Within DFT (r2SCAN), 2H-Te2W (No. 194) is found to have a high-frequency dielectric constant of 14.45.

Within DFT (r2SCAN), tetragonal BeTe4Zn3 (No. 121) is found to have a high-frequency dielectric constant of 7.61.

delta-AlF6K3 was studied in DFT (r2SCAN), where its high-frequency dielectric constant equals 1.92.

triclinic BaNbO6Ta (No. 2) was studied in DFT (r2SCAN), where its high-frequency dielectric constant equals 4.67, its minimum optical phonon frequency at q = 0 equals 57 cm^-1, its frequency of the highest optical mode at the Γ point (LO–TO splitting included) equals 845 cm^-1 and its average frequency ω_avg of the polar lattice vibrations equals 134 cm^-1.